DFT results

r²SCAN predicts that the Σ33 (441)/[11̄0] symmetric tilt boundary of bcc-W has a distance from the centre of the largest interstitial void to the nearest atomic nucleus of 2.14 Å.